DFT results

intermetallic CaMg3Zn (001) (P2_1/m), film 7.8 angstroms in thickness by r2SCAN -> mean distance to the nearest neighbour 2.840 Å, distance between the film's outermost nuclei 6.064 Å, shortest distance between two atoms 2.757 Å
niobium chromium gallium carbide (NbCrGaC) (P6_3mc), (11-20) surface plane, film 7.5 angstroms in thickness by PBEsol -> mean distance to the nearest neighbour 2.115 Å, distance between the film's outermost nuclei 6.054 Å, shortest distance between two atoms 1.867 Å
intermetallic VPd2 (100) (Immm), film 4.0 angstroms in thickness by PBEsol -> mean distance to the nearest neighbour 2.526 Å, distance between the film's outermost nuclei 2.680 Å, shortest distance between two atoms 2.122 Å
CaPtP (P63/mmc), (11-20) surface, 4.0 Å film by r2SCAN -> mean distance to the nearest neighbour 2.462 Å, distance between the film's outermost nuclei 2.698 Å, shortest distance between two atoms 2.251 Å
silver thallium telluride (AgTl3Te2) (P2_1/c), (100) surface plane, film 9.9 angstroms in thickness by PBEsol -> mean distance to the nearest neighbour 2.960 Å, distance between the film's outermost nuclei 7.315 Å, shortest distance between two atoms 2.762 Å
ordered Sc0.75Al0.25N (010) (Pmmn), film 11.1 angstroms in thickness by HSE06 -> mean distance to the nearest neighbour 2.142 Å, distance between the film's outermost nuclei 8.902 Å, shortest distance between two atoms 2.051 Å
lanthanum indium oxide (LaInO3) (P6_3/mmc), (10-10) surface plane, film 13.2 angstroms in thickness by HSE06 -> mean distance to the nearest neighbour 2.154 Å, distance between the film's outermost nuclei 12.06 Å, shortest distance between two atoms 2.007 Å
CmCl3 (0001) (P6_3/m), film 10.3 angstroms in thickness by PBEsol -> mean distance to the nearest neighbour 2.748 Å, distance between the film's outermost nuclei 8.654 Å, shortest distance between two atoms 2.663 Å
intermetallic Ba2Rh (11-20) (P-3m1), film 6.6 angstroms in thickness by r2SCAN -> mean distance to the nearest neighbour 2.750 Å, distance between the film's outermost nuclei 4.525 Å, shortest distance between two atoms 2.597 Å
scandium chromium carbide (Sc2CrC2) (C2/m), (001) surface plane, film 22.0 angstroms in thickness by r2SCAN -> mean distance to the nearest neighbour 1.991 Å, distance between the film's outermost nuclei 20.89 Å, shortest distance between two atoms 1.769 Å
intermetallic Ni2CuAl4 (11-20) (R-3m), film 8.1 angstroms in thickness by r2SCAN -> mean distance to the nearest neighbour 2.413 Å, distance between the film's outermost nuclei 6.263 Å, shortest distance between two atoms 2.332 Å
B2NP (Pmn21), (100) surface, 4.3 Å film by HSE06 -> mean distance to the nearest neighbour 1.592 Å, distance between the film's outermost nuclei 3.527 Å, shortest distance between two atoms 1.438 Å
intermetallic Nb5WMn4 (101) (P4/mmm), film 6.0 angstroms in thickness by PBEsol (remark: doubtful: the cells may be in different spin or electronic states, so their differences needn't come from the stated change) -> mean distance to the nearest neighbour 2.472 Å, shortest distance between two atoms 2.408 Å
Na3ScF6 (P21/c), (001) surface, 4.1 Å film by HSE06 -> mean distance to the nearest neighbour 2.057 Å, distance between the film's outermost nuclei 3.598 Å, shortest distance between two atoms 1.999 Å
SnSi3C2Ge2 (P3m1), (11-20) surface, 9.0 Å film by r2SCAN -> mean distance to the nearest neighbour 2.081 Å, distance between the film's outermost nuclei 8.444 Å, shortest distance between two atoms 1.764 Å
Co5Pt4, (110) film, about 11 Å thick ({100} on the underlying cubic axes), with Cu for the outermost Co by PBEsol -> mean distance to the nearest neighbour 2.499 Å, height between the outermost atoms 9.032 Å, distance from a replaced site to the nearest atom of the rest of the film 2.515 Å